Computed values

NaAl<sub>4</sub>W<sub>3</sub>Re<sub>4</sub>O<sub>27</sub> in P2<sub>1</sub>, #4, wavelength: 633, thickness: 10 by r2SCAN, from the optical spectrum -> Drude plasma frequency 3.48 eV
SrCuPF in P4/mmm, #123 by r2SCAN+rVV10, from the optical spectrum -> Drude plasma frequency 2.48 eV
Zn<sub>3</sub>AlSe<sub>4</sub> in P-43m, #215 by r2SCAN, from the optical spectrum -> Drude plasma frequency 3.55 eV
CaZrSe<sub>2</sub> in R-3m, #166 by r2SCAN, from the optical spectrum -> Drude plasma frequency 4.30 eV
In2NbS2 in P63/mmc by r2SCAN, from the optical spectrum -> Drude plasma frequency 4.92 eV
NiAlSi in P4/nmm, #129 by r2SCAN, from the optical spectrum -> Drude plasma frequency 6.91 eV
Li3CuS8 in P21/c, wavelength: 633, thickness: 10 by r2SCAN, from the optical spectrum -> Drude plasma frequency 2.58 eV
Pd<sub>2</sub>Al<sub>2</sub>GeSi in Pnma, #62 by r2SCAN, from the optical spectrum -> Drude plasma frequency 5.68 eV
Zr2Ti2Mo in R-3m by r2SCAN, from the optical spectrum -> Drude plasma frequency 3.60 eV
Sr<sub>4</sub>TiNb<sub>3</sub>O<sub>12</sub> in Im-3m, #229 by r2SCAN, from the optical spectrum -> Drude plasma frequency 4.18 eV
MgSc3Ti9N14 in R3 by r2SCAN, from the optical spectrum -> Drude plasma frequency 3.38 eV
NaCl-type SnAs by r2SCAN+rVV10, from the optical spectrum -> Drude plasma frequency 8.88 eV
LiCu<sub>3</sub>S<sub>8</sub> in R-3, #148 by r2SCAN, from the optical spectrum -> Drude plasma frequency 3.70 eV
Ti<sub>3</sub>Ta<sub>3</sub>N<sub>7</sub> in R3, #146, wavelength: 633, thickness: 10 by PBEsol, from the optical spectrum -> Drude plasma frequency 2.88 eV
Mg<sub>9</sub>GaO<sub>8</sub> in P-3m1, #164 by r2SCAN, from the optical spectrum -> Drude plasma frequency 3.54 eV
Cs<sub>3</sub>Pt<sub>3</sub>In<sub>5</sub> in P-6m2, #187 by r2SCAN, from the optical spectrum -> Drude plasma frequency 2.40 eV
AgCuHgGaS4 in I-4, wavelength: 1064, thickness: 10 by r2SCAN, from the optical spectrum -> Drude plasma frequency 2.54 eV
Mg7Ga3 in P63mc by r2SCAN, from the optical spectrum -> Drude plasma frequency 3.87 eV
LiAgCuAlSe<sub>4</sub> in I-4, #82 by r2SCAN+rVV10, from the optical spectrum -> Drude plasma frequency 2.46 eV
La2Sc3O7 in C2/m by r2SCAN, from the optical spectrum -> Drude plasma frequency 2.47 eV
Mg3TiO3N in P4/mmm by r2SCAN, from the optical spectrum -> Drude plasma frequency 3.32 eV
LuScTe<sub>2</sub> in R-3m, #166 by r2SCAN, from the optical spectrum -> Drude plasma frequency 5.13 eV
NaLi<sub>3</sub>Cu<sub>2</sub>Sn<sub>2</sub> in P3m1, #156 by r2SCAN, from the optical spectrum -> Drude plasma frequency 4.89 eV
CaTa<sub>3</sub>O<sub>6</sub> in Immm, #71 by r2SCAN, from the optical spectrum -> Drude plasma frequency 1.92 eV